Ti3MoCN (Imm2), +3% strain applied along the [010] axis by DFT (r2SCAN) -> distance from N to its farthest first-shell neighbor 2.193 Å, average transverse strain -0.606 %
BaSiN2 (Cmce), +1% uniaxial strain along [010] by DFT-PBE -> distance from N to its farthest first-shell neighbor 1.794 Å, average transverse strain -0.202 %